Simulation summary

## monoclinic PbMgSSe (space group C2/m)
optB88-vdW results
formation energy from the elements: -1.13 eV per atom

## Sr2AlNbO6 (space group Fm-3m)
DFT (LDA) results
remark: doubtful: it includes the strain energy of another functional's geometry
formation energy from the elements: -3.42 eV per atom

## orthorhombic Pd₅Hf (space group Cmmm)
hybrid DFT (HSE06) results
formation energy from the elements: -0.78 eV per atom

## CdHg2ZnS4 (space group I-42m)
hybrid DFT (HSE06) results
formation energy from the elements: -0.56 eV per atom

## rhombohedral InSr₂KBr₆ (space group R3)
DFT (LDA) results
remark: doubtful: it includes the strain energy of another functional's geometry
formation energy from the elements: -1.97 eV per atom

## tetragonal CuWTi (space group P4/nmm)
SCAN results
remark: doubtful: it includes the strain energy of another functional's geometry
formation energy from the elements: -0.15 eV per atom

## orthorhombic SnPd₂Ca₂ (space group Immm)
MACE-MPA-0 (machine-learned potential) results
formation energy from the elements: -0.78 eV per atom

## cubic AlAgRb₂I₆ (space group Fm3̄m)
DFT (LDA) results
remark: doubtful: it includes the strain energy of another functional's geometry
formation energy from the elements: -1.13 eV per atom